Computed values

monoclinic Y2Pt2In3(001) slab (space group #12), 20.3 Å thick film / DFT-r2SCAN / calculated bandgap energy: 0.00 eV